Simulation summary

## WN (I4/mmm), +2.4% biaxial strain in the (001) plane
LAK results
density of states within about 0.2 eV of the Fermi energy: 0.516 states/eV per atom

## GaAl3As4 (P2/m), +2% biaxial strain in the (100) plane, other dimensions held
PBE+D3 results
density of states within about 0.2 eV of the Fermi energy: 0.323 states/eV per atom

## Ta2NbGe6 (C222, No. 21)
r2SCAN results
density of states within about 0.2 eV of the Fermi energy: 0.368 states/eV per atom

## GeSiCSn (R3m, No. 160)
PBEsol results
density of states within about 0.2 eV of the Fermi energy: 0.231 states/eV per atom

## Ag2CuSn (P3m1), at 10 GPa
vdW-DF-C09 results
density of states within about 0.2 eV of the Fermi energy: 0.281 states/eV per atom

## ZrVN2 (P-6m2, No. 187)
r2SCAN+rVV10 results
density of states within about 0.2 eV of the Fermi energy: 0.482 states/eV per atom

## ZrTaC2 (R-3m)
PBEsol results
density of states within about 0.2 eV of the Fermi energy: 0.248 states/eV per atom

## AlNbN2 (R-3m, No. 166)
LDA results
density of states within about 0.2 eV of the Fermi energy: 0.226 states/eV per atom
average v_F: 4.596 10⁵ m/s